Formula  Space group  Method  Result
CoGeO3  C2/c  r²SCAN+U  shear elastic modulus 59.5 GPa; E-modulus 156 GPa; Poisson's ratio ν 0.31; calculated density 5.38 g/cc; K 130 GPa; universal elastic anisotropy index 0.48
Pt₂Ta₉S₆  P-62m  r2SCAN meta-GGA  enthalpy of formation -0.9 eV atom⁻¹
La₃Ni₇Ag₂  R-3m  r2SCAN meta-GGA  λ at the reflectance dip 390 nm; minimum reflectance of the dip 52 %
Fe2V4O13  P21/c  r²SCAN+U  electron effective mass m_e* at 6° from c 4.3 m0; effective mass of electrons along the crystallographic b axis 17 m0; effective electron mass at 6° to the a* axis 31 m0
dicesium chromium tetrachloride  I4/mmm  r²SCAN+U+rVV10  mean Bader effective charge Q_B of Cs 0.86 e; mean Bader effective charge Q_B of Cr 1.39 e; mean Bader effective charge Q_B of Cl -0.78 e
Rb₂Nb₆VCl₁₈  R-3  r²SCAN+U  effective valence band density of states (300 K) 2.2e+20 cm⁻³; energy separation to the next valence band of the same spin 0.16 eV; absolute VBM↑–VBM↓ separation 0.01 eV
RbBa₂BiO₅  Immm  r2SCAN meta-GGA  electron density-of-states effective mass 0.91 m0; effective density of states in the conduction band at 300 K 2.2e+19 cm⁻³; energy separation to the next conduction band 2.63 eV; hole effective mass 3.8 m0; density-of-states mass m_d* for holes 6.0 m0; effective valence band density of states (300 K) 3.7e+20 cm⁻³
Zr₃Ir₂PdZn₃  P-62m  r2SCAN meta-GGA  interband ε_2 at 3 eV 15; interband ε_2 at 5 eV 9.7
BaLa₂Ru  R3m  r2SCAN meta-GGA  reflectance at 450 nm 51 %; reflectance at 550 nm 52 %; reflectance at 633 nm 50 %; reflectance at 650 nm 50 %
cupric telluride  P4/nmm  r²SCAN+rVV10  λ at the reflectance dip 480 nm; minimum reflectance of the dip 11 %
Sc₃SbSe₂  C2/c  r2SCAN meta-GGA  ε′(633 nm) 4.5; imaginary permittivity ε″ at 633 nm 5.9
LaZrZn₄  P6/mmm  r2SCAN meta-GGA  DOS at E_F 0.57 per eV per atom